| Formula | Case | Method | Remark | Mean effective coordination number of Ga | Mean bond length of Ga [Å] | Mean Bader charge of Ga [e] | Shortest distance from Ga to Ga [Å] | Shortest distance from Ga to O vacancy [Å] | Mean change in the bond vectors far from the dopants [Å] |
|---|---|---|---|---|---|---|---|---|---|
| a free-standing (110) film of 6 cation layers cut from rutile (P42/mnm) TiO2 | 2×1 cell, bare, doped with 2 Ga for Ti and 1 O vacancy per 38 Å² cell, dopants in the outermost cation layer | r2SCAN+rVV10 | not checked against measurements | 4.0 | 1.854 | 1.91 | 2.63 | 2.22 | 0.01 |